First-principles data

Crystal & Symmetry & Case & Theory & Remark & Result \\
\hline
Al & - & (0001) film, about 14 Å thick & GGA-PBEsol & - & vacuum work function 4.07 eV \\
tetragonal TiCuGeSi & P4/nmm & (101) surface, 10.0 Å film & r²SCAN & - & avg. NN distance r$_{NN}$ 2.480 Å; film thickness t from the outermost nuclear positions 9.948 Å; min. internuclear distance 2.358 Å \\
tetragonal Cs$_{4}$RuO$_{4}$ & I4/m & (100) surface, 8.5 Å film & r²SCAN & not the ground state & γ$_{surf}$ 0.38 J m⁻² \\
H2HgNCl & Pmma & sheet, 2 layers & r2SCAN+D3(BJ) & - & cleaving energy 1.71 J m⁻² \\
RhPd & P3m1 & - & r²SCAN & - & average volume per atom 14.3 Å3/atom \\
LaIrSn$_{3}$ & - & slab model of the (100) surface, about 10 Å thick (on the ordered crystal's own axes) & BLYP & - & vacuum work function 3.77 eV \\
tetragonal CaSO$_{4}$ & I4$_{1}$/a & indium incorporated on the calcium sublattice ($\mathrm{In_{Ca}}$), 1 in 8 & TASK & - & net μ$_{spin}$ per cell 1.01 Bohr magnetons; maximum local spin moment 0.543 Bohr magnetons \\
tetragonal Zr$_{5}$Ag & P4/mmm & (101) surface, 9.2 Å film & HSE & - & DOS within ~0.2 eV of E$_{F}$ 0.853 states/eV per atom \\
V2IrC & P63/mmc & (11-20) surface, 7.1 Å film & HSE & - & calculated VBM–CBM gap 0.00 eV \\
monoclinic In$_{2}$Ga$_{4}$Te$_{5}$Se & Cm & two-dimensional crystal, 2 layers & HISS & - & electron effective mass m* 0.26 m_0 \\
orthorhombic ordered Ga$_{0.5}$In$_{0.5}$As & Pmc2$_{1}$ & (110) surface, 10.7 Å film & LAK & - & ionisation energy 5.15 eV \\
tetragonal CaPtPdGa$_{2}$ & P4/nmm & neutral gallium-on-palladium antisite ($\mathrm{Ga_{Pd}}$), 30-atom cell, from the pure elements & r2SCAN+D3(BJ) & - & energy of formation 1.02 eV \\
hexagonal RbNiBr$_{3}$ & P6$_{3}$/mmc & (10-10) surface, 18.8 Å film & optPBE-vdW & not the ground state & electron affinity (EA) 4.34 eV \\
orthorhombic Sc$_{4}$As$_{3}$Te & Cmmm & phosphorus incorporated on the tellurium sublattice ($\mathrm{P_{Te}}$), 1 in 4 & OFR2 & doubtful: it includes the strain energy of another functional's geometry & substitution energy -0.66 eV \\
tetragonal Pd$_{7}$ZnSb$_{2}$As$_{2}$ & I4/mmm & (001) surface, 14.9 Å film & SevenNet-0 (machine-learned potential) & - & γ$_{surf}$ 0.72 J m⁻² \\
orthorhombic CaYCu$_{2}$Ga$_{4}$ & Amm2 & (110) surface, 7.1 Å film & SevenNet-l3i5 (machine-learned potential) & - & γ$_{surf}$ 0.98 J m⁻² \\
monoclinic Sn$_{3}$Se$_{4}$ & C2/m & - & r²SCAN & - & average volume per atom 28.0 Å3/atom \\
cubic Ag$_{3}$AsO$_{4}$ & P-43n & scandium incorporated on the arsenic sublattice ($\mathrm{Sc_{As}}$), 1 in 4 & r2SCAN+SOC & - & DOS within ~0.4 eV of E$_{F}$ 0.396 states/eV per atom \\
monoclinic Co$_{2}$Ni$_{8}$Zn & C2/m & - & PET-OMat-S (machine-learned potential) & - & lowest optical-branch frequency at the BZ center (negative for an imaginary mode) 145.0 1/cm \\
Ti5CuAl4 & P4/mmm & (101) surface, 8.3 Å film & GGA-PBEsol & - & calculated VBM–CBM gap 0.00 eV \\
cubic Mg$_{6}$BiSbN & F-43m & - & DFT-LDA & - & average volume per atom 19.5 Å3/atom \\
hexagonal NbSe$_{2}$ & P6$_{3}$/mmc & phosphorus incorporated on the selenium sublattice ($\mathrm{P_{Se}}$) (site 2 of 2), 1 in 32 & r2SCAN+D3(BJ) & doubtful: the cells may differ in a second way, such as a distortion that only some of them made, so their differences needn't come from the stated change & substitution energy 1.35 eV \\
tetragonal YAgSe$_{2}$ & P-42$_{1}$m & (100) surface, 6.6 Å film & HSE & - & electron affinity (EA) 3.72 eV \\
L10 NiPt & P4/mmm & silver incorporated on the nickel sublattice ($\mathrm{Ag_{Ni}}$), 6.25% Ag & r²SCAN & - & unit-cell parameter a 2.717 Å; lattice parameter c 3.608 Å; average distance from the impurity site to the 12 nearest atoms 2.722 Å; per-atom volume change ΔV/V$_{0}$ 1.563 % \\
hexagonal LaScMn$_{6}$Rh$_{6}$P$_{8}$ & P-6m2 & - & PET-OMat-S (machine-learned potential) & - & E$_{f}$ -0.81 eV atom⁻¹ \\
orthorhombic Ta$_{3}$Cr$_{2}$Mn & Cmmm & - & r²SCAN & - & DOS within ~0.4 eV of E$_{F}$ 0.810 states/eV per atom; ΔH$_{mix}$ relative to Cr$_{5}$Mn (Cmmm) and Ta$_{5}$Mn (Cmmm) -125.2 meV/atom \\
triclinic Zr$_{7}$C$_{2}$N$_{5}$ & P-1 & phosphorus incorporated on the nitrogen sublattice ($\mathrm{P_{N}}$) (site 1 of 3), 1 in 10 & r2SCAN+D3(BJ) & - & DOS within ~0.4 eV of E$_{F}$ 0.295 states/eV per atom \\
monoclinic CaAlSiN$_{3}$ & P2$_{1}$ & (100) surface, 4.9 Å film & HSE & - & avg. NN distance r$_{NN}$ 1.861 Å; film thickness t from the outermost nuclear positions 3.826 Å; min. internuclear distance 1.722 Å \\
orthorhombic InAl$_{2}$AsSb$_{2}$ & Imm2 & - & PET-OMat-S (machine-learned potential) & - & lowest optical-branch frequency at the BZ center (negative for an imaginary mode) 57.41 1/cm \\
YNi2Zn & Pmma & (001) surface, 6.5 Å film & r²SCAN & - & γ$_{surf}$ 1.00 J m⁻² \\
tetragonal CdCN$_{2}$ & I-42d & (110) surface, 13.8 Å film & GGA-PBEsol & - & avg. NN distance r$_{NN}$ 1.454 Å; film thickness t from the outermost nuclear positions 11.66 Å; min. internuclear distance 1.204 Å \\
monoclinic ordered GaAs$_{0.5}$Sb$_{0.5}$ & P2$_{1}$ & neutral missing antimony atom ($\mathrm{v_{Sb}}$), 32-atom cell, from the pure elements & DFT-LDA & doubtful: it includes the strain energy of another functional's geometry & energy of formation 0.78 eV \\